Task: estimate the one-shot HSE06 on r2SCAN+rVV10 orbitals and geometries result for a freestanding ZrO$_2$ membrane with (110) faces and 6 cation layers, derived from the tetragonal P42/nmc polymorph (indexed on a 3.6 × 3.6 × 5.2 Å cell, with 2 HCl taken up on each face per 26 Å² cell) (remark: not checked against measurements; it may have no barrier to the lower form; sensitive to the arrangement of H; only metastable).
Answer: IE shift vs. bare film (from bulk E$_v$, avg. of both faces) 0.87 eV

Q: What does PBEsol give for polar orthorhombic (Pca21) Hf0.5Zr0.5O2 with Al on 6.25% of the cation sites and compensating vacancies on 1.56% of the O sites ((001) film at 0% biaxial strain, one quasi-random Hf15Zr15Al2O63 cell, uniform polarization reversal with the polar and spacer layers swapping roles) (remark: not checked against measurements)?
A: The ΔE(reversed − initial), same dopant site occupancy is 21.2 meV per formula unit and the P$_s$ along c (ΔP/2) is 43.3 μC/cm².

Task: estimate the r2SCAN+rVV10 result for pseudomorphic molybdenum on aluminum (110) (1 monolayer).
Answer: work function 4.22 eV, nearest-neighbour distance between first-layer atoms and substrate Al atoms 2.56 Å, layer-resolved Hirshfeld spin moment per atom of the top layer, absolute value 1.23 Bohr magnetons and E$_d$ − E$_F$ of the surface layer -0.12 eV

Q: What does r2SCAN+rVV10 give for the band of the antisymmetric deformation of SiH3 bonded to Ge (2 modes per cell) at the reacting site after the step SiH3Cl(g) → SiH3* + Cl* (at neighbouring atoms of two dimers in one row (bare Ge and bare Ge)) on Si(001)-2×1 with all other surface sites capped by H (2.4 nm² cell) (remark: the product may have lower forms)?
A: The ω$_{harm}$ (intensity-weighted mean) is 935 1/cm and the harmonic frequency with H replaced by D is 670 1/cm.